Calculations on interstitial rhodium (Rh_i) in m-HfO2 (in its lowest form at each charge) with HSE06 (remark: the supercell may bias an open shell's anisotropy; not checked against measurements) yield a lowest principal elastic dipole moment at charge +2 and EF = Ev (positive sign: defect expands the lattice) of 3.4 eV, a median eigenvalue of Pij for q = +2 and EF = Ev (positive = lattice expansion) of 13.2 eV and a largest eigenvalue of the defect force-dipole tensor at charge +2, with the Fermi level at the valence band edge (positive when the defect expands the lattice) of 18.3 eV.

Calculations on an O atom (of a hydroxyl; neighbours In at 2.25 Å (which has 5 O), In at 2.29 Å (6 O), In at 2.32 Å (6 O); H at 0.971 Å; 0.97 Å from the defect) at interstitial H (charge +1; as a hydroxyl; nearest metals Zn at 2.4 Å, In at 2.6 Å, Zn at 2.8 Å, In at 2.9 Å and In at 2.9 Å) in amorphous InZnO_x (In/Zn = 2/1) with HSE06 ΔSCF on r²SCAN geometries (remark: a learned potential made the glass; without the cell's charged background, about 0.2 eV higher per unit of positive charge) yield an O 1s chemical shift in binding energy, referenced to the average of all O sites in the defect-free film of 1.50 eV.

Calculations on α-quartz SiO2(0001) with 9.7 F per nm², after replacing 2.8 O per nm² by 2 F each (1.44 nm² cell) with r²SCAN+rVV10 yield a modification-induced vacuum level shift, measured against the potential deep inside the slab of 0.04 eV.

Calculations on the reaction SiF3* → SiF2* + F* on Rh(100) with optB88-vdW//rev-vdW-DF2 (remark: the same calculation in rev-vdW-DF2 missed its lab check) yield an activation energy (Ea) relative to the adsorbed reactant state of 1.16 eV.

With HISS, we obtain for a regular C-C bond with added N near the interface of SiO2 on the polar faces of 4H-SiC (model 4) (1.1 Å into the 4H-SiC from interface 1, the Si face, (0001), of 4H-SiC against SiO2) (remark: one site in one model; the passivant doesn't stay bonded at the defect; the defect moves or rebonds away from this site; includes a wider rearrangement of the stack; the same calculation in HSE06 missed its lab check) a (+1/0) charge transition level above the VBM of 4H-SiC of 1.73 eV and a (0/-1) charge transition level above the VBM of 4H-SiC of 3.36 eV.

With HSE06, we obtain for silver replacing silicon (AgSi) in zincblende SiGe (an ordered alloy, charge -2, spin 1/2, about C1 symmetry, nucleus: Si with 4 Ge at 2.39 to 2.41 Å, 6.06 Å from the atom with the most spin) (remark: the isotropic part lacks core polarization) a ²⁹Si principal hyperfine coupling constant (smallest in magnitude) of -16.7 MHz, a median-magnitude eigenvalue of A(²⁹Si) of -17.4 MHz and a ²⁹Si HF tensor principal value Aii (largest in magnitude) of -26.7 MHz.

With HSE06, we obtain for carbon replacing oxygen (CO) in hexagonal La2O3 (net spin 2 μB at charge 0 and 1 μB at charge -1) (remark: such values missed their lab check) an emission linewidth at 0 K for electron capture by the 0 charge state of 0.41 eV.

With optB88-vdW//rev-vdW-DF2, we obtain for the surface reaction CH2N(CH2)CH2CH2N_ads → CH2N(CH)CH2CH2N_ads + H_ads on CoSi2(110), Co/Si termination (remark: not checked against measurements) a ΔE_rxn (species adsorbed separately) of 0.12 eV.

With r²SCAN, we obtain for an O atom (bonded to 4 In; 2.92 Å from the defect) at an O vacancy (charge +2; the missing O was bonded to 4 In; nearest metals In at 2.2 Å, In at 2.4 Å, In at 2.7 Å, In at 2.8 Å and In at 3.5 Å) in amorphous In-Ga-Zn oxide (In:Ga:Zn = 10:1:1) (remark: such values missed their lab check; a learned potential made the glass; the sign means little, as η is near 1) a C_Q(¹⁷O) of 2.31 MHz and an asymmetry ηQ of the quadrupole coupling tensor of 0.98.

With RPBE ΔSCF on r²SCAN+rVV10 geometries, we obtain for a C atom (in C6H5CoO; bonded to H, 2 C and Co; one of 5 alike) of the adsorbed product of the step CoCp(CO)2 → Co(C5H5)(CO)* + CO* on bare TiN(100) (coverage 0.86 per nm²) (remark: its lab check passed, but had no case like this; the product may have lower forms) a BE(C 1s) relative to the Fermi edge with single-line experimental calibration of 284.61 eV.

With LAK on r²SCAN geometries, we obtain for Mn-doped ZnO (P63mc, 6.25% of Zn sites substituted, 2.6×10²¹ cm⁻³) (periodic array of neutral dopants, at the undoped r2SCAN lattice, no spin-orbit coupling) (remark: not checked against measurements) a v_doped/v_undoped (conduction band velocity, supercell folding corrected, at the filling level for one electron per dopant) of 1, an unfolded conduction band (CB) weight at the Fermi level for an electron density equal to the dopant density of 99 %, a Mn character of the conduction band at the Fermi level corresponding to one electron per dopant of 2.2 % and a replaced-atom character of the undoped conduction band at the energy corresponding to a filling of one electron per dopant of 2.7 %.

Calculations on Se-doped AlN (P63mc, 2.78% of N sites substituted, 1.3×10²¹ cm⁻³) (periodic array of neutral dopants, at the undoped r2SCAN lattice, site symmetry m, no spin-orbit coupling) with HSE06 on r²SCAN geometries (remark: not checked against measurements) yield a CBM weight on Se of 1.0 % and an exchange splitting of the conduction band minimum (minority minus majority spin) of -0.128 eV.